r2SCAN on HSE06 geometries gives Cr at a substitutional site in c-silicon (charge -1, spin 3/2, about C3v symmetry, nucleus: Si with 4 Si at 2.33 to 2.36 Å, 4.01 Å from the atom with the most spin, mean of 3 alike) a net spin on the atom (in its Voronoi cell) of 0.024 electrons.